First-principles data

compound  case  theory  remark  permeation energy barrier ΔE_perm (top of the easiest pathway through the glass, with the free gas as zero), median value for 5 cells [eV]  activation energy for diffusion, from the most stable site to the top of the easiest path through the glass (median of 5 cells) [eV]
a-SiOₓ (x = 1.5, Si44O66 model)  one Ar atom  rev-vdW-DF2 on r2SCAN+rVV10 geometries  not checked against measurements; the glass is a bond-switching model; in some cells the top is approximate, as no saddle converged  1.31  1.50